1. CaCl2 (010) covered by Hf3Si2 (100): r²SCAN+rVV10 shortest distance across the interface 2.46 Å, interfacial dipole -0.451 eV
2. hexagonal Si3N4 (10-10) covered by BaSrTi2O6 (100) [perovskite (110)]: r²SCAN+rVV10 shortest distance across the interface 1.60 Å
3. Cu2O (110) covered by BeSe (110): r²SCAN+rVV10 shortest distance across the interface 1.52 Å
4. Bi2TeO6 (010) covered by Cu (100): r²SCAN+rVV10 shortest distance across the interface 1.96 Å, interfacial dipole -0.109 eV
5. Fm-3m Au(111) on R-3m GeSb2Te4(0001): r²SCAN+rVV10 shortest distance across the interface 2.79 Å, interfacial dipole 0.871 eV
6. NaF (100) covered by HfC (100): r²SCAN+rVV10 shortest distance across the interface 2.48 Å, interfacial dipole 2.61 eV
7. Ag2SO4 (001) covered by LiGa (100): r²SCAN+rVV10 shortest distance across the interface 1.83 Å, interfacial dipole -1.16 eV
8. Sr3Sn2O7 (100) covered by tetragonal MoO2 (100): r²SCAN+rVV10 shortest distance across the interface 2.59 Å, interfacial dipole 2.00 eV
9. Zn3Mo2O9 (001) covered by Ca (111): r²SCAN+rVV10 shortest distance across the interface 2.21 Å, interfacial dipole -0.729 eV
10. BaSiO3 (001) covered by Mo2C (010): r²SCAN+rVV10 shortest distance across the interface 2.16 Å, interfacial dipole 2.63 eV
11. Bi2MgO6 (110) covered by TbZn (110): r²SCAN+rVV10 shortest distance across the interface 1.96 Å, interfacial dipole -2.93 eV
12. LaNbO4 (010) covered by Cu (111): r²SCAN+rVV10 shortest distance across the interface 2.07 Å, interfacial dipole 1.19 eV
13. Pm-3m TbHg(100) on I4/mmm Ba2ZrS4(001): r²SCAN+rVV10 shortest distance across the interface 2.62 Å, interfacial dipole 0.969 eV
14. triclinic HfZrO4 (001) [baddeleyite (001)] covered by Ta5B6 (010): r²SCAN+rVV10 shortest distance across the interface 1.49 Å
15. Zn3P2 (100) covered by Nb (110): r²SCAN+rVV10 shortest distance across the interface 2.49 Å, interfacial dipole -0.0114 eV
16. F-43m BeS(110) on P3221 SiO2(10-10), fit 3: r²SCAN+rVV10 shortest distance across the interface 1.48 Å
17. KCuO2 (010) covered by Au (100): r²SCAN+rVV10 shortest distance across the interface 3.26 Å, interfacial dipole 2.19 eV
18. CaO2 (001) covered by TaSi2 (10-10): r²SCAN+rVV10 shortest distance across the interface 1.62 Å, interfacial dipole 2.23 eV
19. KAlF4 (001) covered by AuZn (100): r²SCAN+rVV10 shortest distance across the interface 2.30 Å, interfacial dipole 1.90 eV
20. BeSe (110) covered by TiAl (110): r²SCAN+rVV10 shortest distance across the interface 2.41 Å, interfacial dipole -0.0173 eV
21. SnF3 (100) covered by TaP (101): r²SCAN+rVV10 shortest distance across the interface 1.96 Å, interfacial dipole -0.826 eV
22. P63/mmc Hf(0001) on P42/nmc ZrO2(101): r²SCAN+rVV10 shortest distance across the interface 2.09 Å, interfacial dipole 1.07 eV
23. Fd-3m YIr2(100) on R-3m SnSb2Te4(0001): r²SCAN+rVV10 shortest distance across the interface 2.62 Å, interfacial dipole -1.10 eV
24. P42/mnm GeO2(110) on Ima2 Ba2In2O5(100): r²SCAN+rVV10 shortest distance across the interface 1.79 Å